crystal & symmetry & system & method & remark & result \\
\hline
diffusion of the pair of substitutional P and a vacancy on Si sites in bulk C11b MoSi2 & - & - & PBEsol & not checked against measurements & migration barrier 0.82 eV \\
a-In–Ga–Zn–O with cation ratio In:Ga:Zn = 2:1:2 & - & H atom (of a hydroxyl; nearest O at 0.968 and 2.09 Å; its O has Zn at 2.03 Å (which has 5 O), Zn at 2.20 Å (4 O), In at 2.28 Å (5 O)) at interstitial H (charge +1; as a hydroxyl; nearest metals Zn at 2.5 Å, Zn at 2.6 Å, In at 2.8 Å, In at 2.8 Å and In at 3.2 Å) & r²SCAN & such values missed their lab check, which had only other elements; a learned potential made the glass; includes a lasting rearrangement of the glass & quadrupole coupling C_Q of ²H 0.292 MHz; field-gradient asymmetry η 0.01 \\
bare W(110) & - & surface W atom (bonded to 10 W, and to Cl and Ti of the adsorbate; 0.1 Å above the adsorbate-free surface's top heavy atom; one of 2 alike) beside the adsorbed product of the step TiCl2* → TiCl* + Cl* (earlier: TiCl4 dissociates at its bond to Cl, then the fragment gives Cl to the face), coverage 0.88 per nm² & PBEsol ΔSCF on r2SCAN+rVV10 geometries & its lab check passed, but had no case like this; the product may have lower forms & core-level W 4f7/2 binding energy (from the Fermi level, calibrated to one measured line) 31.31 eV; core-level W 4f7/2 binding-energy shift (relative to the substrate's own line) -0.08 eV \\
the aqueous cleavage of the Ge-O bond of Ge(GeH3)(OH)2-OGeH3 (a cluster model of germanium's native oxide) by HF with H3O⁺ & - & 3 further explicit waters, etchant at 1 mol/L, its parts already together, associative path & PBE0-D3(BJ)/SMD//B3LYP-D4 & this method missed its lab check; the change with temperature is unreliable & log10 of the Eyring rate per bond in s⁻¹ (80 °C, 1 mol/L of preassociated etchant) 7.1 \\
the gas-phase dissociative ionization e⁻ + Nb(tBu)Cl4 → Nb(tBu)Cl3 + Cl⁺ + 2 e⁻ & - & - & B2GP-PLYP-D3(BJ)//ωB97X-D3(BJ) & not checked against measurements & thermochemical threshold energy at 0 K 15.92 eV \\
hexagonal GeO$_{2}$ & - & $\mathrm{Br_{O}}$ defect & HSE06 & - & distance from the Br atom to its nearest neighbour, O (charge +3) 1.89 Å; displacement of the Br atom from the lattice site (charge +3) 1.42 Å; distance from the Br atom to its nearest neighbour, Ge (charge +1) 2.23 Å; displacement of the Br atom from the lattice site (charge +1) 0.48 Å; distance from the Br atom to its nearest neighbour, Ge (charge -1) 2.21 Å; displacement of the Br atom from the lattice site (charge -1) 0.54 Å \\
gaseous Mg(tBu)2⁻ & - & doublet, anion of: bis(tert-butyl)magnesium & ωB97X-D3(BJ) & - & Mg-C distance (center to ligand) 2.191 Å; C-Mg-C angle 119 degrees \\
GaN & - & $\mathrm{Sc_{Ga}}$–$\mathrm{B_{Ga}}$ complex, charge +1, spin 1/2, about Cs symmetry, nucleus: Ga with 4 N at 1.92 to 1.96 Å, 1.96 Å from the atom with the most spin & DD-PBE0 on HSE06 geometries & - & quadrupole coupling eQVzz/h of ⁶⁹Ga 14.4 MHz; net spin on the atom (in its Voronoi cell) -0.003 electrons \\
Si–H bond cleavage in the silicon cluster model Si(SiH$_{3}$)$_{2}$(OH)-H by OH⁻ in aqueous solution & - & 3 additional explicit H₂O, etchant at 1 mol L⁻¹, associative reaction path & r2SCAN-D4/SMD//B3LYP-D4 & this method missed its lab check; rough, as its top isn't a saddle & log10 of the Eyring rate per bond in s⁻¹ (25 °C, 1 mol/L of etchant) 3.8 \\
bilayer of α-In2Se3-type In2Te3 (fourfold side down) in AbBcA CbBaC stacking & - & sites labeled bottom to top, uppercase for anions and lowercase for cations & HSE06-D3(BJ) on r2SCAN+rVV10 geometries & not checked against measurements; a layer's own planes slip at some shifts, so it may keep its form only by symmetry & electrostatic potential step (vacuum above minus below) -2027.1 mV \\
monoclinic ZrO2 & P21/c & Tc on Zr's site, charge -3, spin 1, about C1 symmetry & r2SCAN on HSE06 geometries & this charge is never the stable one; the ground state is unsure & net spin on all the O atoms 0.31 electrons; net spin on all the Tc atoms 1.81 electrons; net spin on all the Zr atoms -0.12 electrons \\
Hf-doped α-Ga$_{2}$O$_{3}$ (R-3c) with 6.25% of the Ga sites substituted (2.6×10²¹ cm⁻³) & - & neutral dopants on a regular lattice, r2SCAN cell of the dopant-free crystal, SOC off & r²SCAN & the same calculation in HSE06 missed its lab check & calculated change in the band gap (undoped host with as many electrons in jellium) -0.038 eV; optical effective mass (undoped host with as many electrons in jellium) 0.536 m_e; unscreened plasma energy (undoped host with as many electrons in jellium) 2.58 eV \\
bare monoclinic HfO2(001) & - & surface O atom (bonded to 2 Hf, and to Si of the adsorbate; level with the adsorbate-free surface's top heavy atom) beside reacted Si2H6 (split into H5Si2 (on Hf and O) and H (on Hf)), coverage 0.95 per nm² & r2SCAN ΔSCF on r2SCAN+rVV10 geometries & its lab check passed, but had no case like this; the surface is metastable, as it has a lower form; other products may be lower & core-level O 1s binding energy (from the vacuum level of the adsorbate-free surface, calibrated to one measured line) 537.29 eV; core-level O 1s binding-energy shift (relative to the substrate's own line) 1.25 eV; initial-state part of the O 1s shift (relative to the substrate's own line) 0.69 eV; final-state (screening) part of the O 1s shift (relative to the substrate's own line) 0.56 eV \\
clean GaAs(110) surface & - & Ti atom (in C6H18N3Ti; bonded to 3 N, and to As of the surface) of the adsorbed product of the step Ti(NMe2)4 → Ti(NMe2)3* + NMe2*, at a coverage of 0.74/nm² & r2SCAN+rVV10 & the product may have lower forms & shortest bond length Ti-N 1.86 Å; longest bond length Ti-N 2.12 Å; bond length Ti-As (to the surface) 2.58 Å; height above the adsorbate-free surface's top heavy atom 1.7 Å \\
bare NiSi(010), in the setting Pnma, whose b is the shortest axis & - & N atom (bonded to 2 C and Si, and to Si of the surface) of intact adsorbed SiH3(NEt2), coverage 0.89 per nm² & r2SCAN ΔSCF on r2SCAN+rVV10 geometries & not checked against measurements; the thin slab distorts; the surface is metastable, as it has a lower form & core-level N 1s binding-energy shift (relative to N bonded to 2 C and Si in gaseous SiH3(NEt2), after adding the adsorbate-free surface's work function) 0.61 eV; initial-state part of the N 1s shift (relative to N bonded to 2 C and Si in gaseous SiH3(NEt2), after adding the adsorbate-free surface's work function) 3.20 eV; final-state (screening) part of the N 1s shift (relative to N bonded to 2 C and Si in gaseous SiH3(NEt2), after adding the adsorbate-free surface's work function) -2.59 eV \\
interstitial oxygen near the interface between amorphous HfO$_{2}$ and the underlying amorphous InGa$_{3}$Zn$_{2}$O$_{8}$ & - & a-HfO$_{2}$ side, 4.1 Å from interface 2, nearest neighbors 2 Hf and 1 O (q = 0), 5 Hf (q = -2) & r²SCAN & one site in one model; a metastable level in HSE06; its depth differs with its charge; the same calculation in HSE06 missed its lab check & transition level above valence band of amorphous InGa3Zn2O8 (0/-1) 0.95 eV \\